Simulation summary

crystal  space group  functional  current spin polarization (I<sub>maj</sub> − I<sub>min</sub>)/(I<sub>maj</sub> + I<sub>min</sub>) [%]  minimum plasma frequency over all directions [eV]  largest principal value of the plasma frequency tensor [eV]  bulk resistivity times mean free path, ρ<sub>0λ</sub> [10⁻¹⁶ Ω m²]  product of bulk resistivity and mean free path along the most favourable axis [10⁻¹⁶ Ω m²]  resistivity times electron mean free path along the axis where the product is largest [10⁻¹⁶ Ω m²]
YIr2B2C  I4/mmm  r2SCAN  0.00  4.28  5.55  12.5  11.3  15.8
cubic PdVTi<sub>2</sub>  Fm-3m  r2SCAN  -34  3.32  3.32  12.8  12.8  12.8
rhombohedral Ga<sub>3</sub>Ni<sub>4</sub>Si  R3  r2SCAN  0.00  4.15  4.29  16.9  16.4  17.2
tetragonal Al<sub>4</sub>Ba  I4/mmm  r2SCAN  0.00  2.25  4.43  26.6  20.7  62.6